Calculated properties

compound  symmetry  system  theory  remark  result  observed
Ca3O7Sc2  No. 139  -  DFT-r2SCAN  -  ρ 3.263 g/cm3; average distance from each atom to its closest neighbor 2.142 Å; lattice parameter a 4.063 Å; c-axis lattice parameter 19.86 Å; average distance from the Ca site to the atoms in its nearest-neighbour shell 2.759 Å  -
PuSe  Pm-3m  -  DFT-PBEsol  -  elastic Debye temperature θD 229.0 K  -
C4HfTi3  No. 65  (001) biaxial strain, ε = -3%  DFT-r2SCAN  -  mean density of states in a window of roughly ±0.2 eV centred on EF 0.128 states/eV per atom; average in-plane stress (σxx + σyy)/2 (tensile > 0) -19.15 GPa  -
Co4Ta5W  No. 123  fixed Ta5WMo4 cell  PBEsol+SOC  -  mean density of states in a window of roughly ±0.2 eV centred on EF 0.772 states/eV per atom; largest on-site spin moment 1.509 μ_B; maximum magnitude of the site-projected orbital moment 0.131 μ_B  -
AgPbSr  No. 189  -  PET-MAD-S 1.6 (machine-learned potential)  doubtful: it relaxed to a cell whose proportions differ from the given one's by over 8%  lowest ω_opt(Γ) (< 0 if imaginary) 53.25 cm⁻¹  -
S6TiZr2  No. 162  P-31m-ordered, unlike-pair fraction 67%  r2SCAN+rVV10  -  cell volume per atom 21.7 Å³/atom  -
4H-ZnS  P63mc  started as P63mc  DFT-r2SCAN  -  theoretical bandgap 2.74 eV  band gap 3.85 eV (4H)
GePdTi  No. 189  ε = +2% along [1-100], all other strain components zero  MS-B86bl  -  mean density of states in a window of roughly ±0.2 eV centred on EF 0.466 states/eV per atom  -
Ba3S4Sn  No. 25  -  DFT-r2SCAN  -  lattice parameter a 4.439 Å; cell length b 12.38 Å; c-axis lattice parameter 4.563 Å; ρ 4.362 g/cm3; average distance from each atom to its closest neighbor 2.990 Å  -
BiInSe2  No. 123  -  DFT-r2SCAN  doubtful  mean density of states in a window of roughly ±0.2 eV centred on EF 0.422 states/eV per atom; average vF 5.025 10⁵ m/s  -
GeMoV2  No. 40  -  PET-OMat-S (machine-learned potential)  -  lowest ω_opt(Γ) (< 0 if imaginary) 131.3 cm⁻¹  -
NaBaCoH6  F-43m  +2.25% shear strain between [110] and [001]  DFT-HSE06  -  theoretical Eg (direct) 4.428 eV; elastic strain energy 0.247 meV atom⁻¹; shear stress 0.298 GPa  -
iron(III) sulfide (Fe2S3)  No. 11  -  DFT-PBEsol  -  cell volume per atom 13.4 Å³/atom  -
CoFe3Mo2  No. 194  -  PBEsol+DMFT  -  maximum dynamically screened moment of a d shell in the paramagnetic state 0.726 μ_B; instantaneous d-shell moment (maximum over sites) 1.919 μ_B; QP mass enhancement 1.704  -
BrFIn  No. 12  -  evGW0@PBEsol  -  theoretical Eg (direct) 3.761 eV  -
Na3Zn  No. 225  -  PET-OMAD-S (machine-learned potential)  -  lowest ω_opt(Γ) (< 0 if imaginary) 72.55 cm⁻¹  -